DFT results

- ordered Sn0.25Ge0.75S, 2D slab: DFT (PBE) (remark: doubtful) CBM depth below vacuum 3.42 eV
- Ca2In (Pnma), (010) surface, 5.3 Å film: DFT (PBEsol) avg. NN distance rNN 3.223 Å, distance between the top and bottom atomic planes of the slab 3.578 Å, minimum nearest-neighbour distance 3.182 Å
- Cu2NiSn (P21/m, no. 11): DFT (r2SCAN) DOS within ~0.2 eV of EF 0.404 states/eV per atom
- GaBAsSb(11-20) (R3m, no. 160), 7.7 Å thick film: HSE06@PBE ionization potential 5.12 eV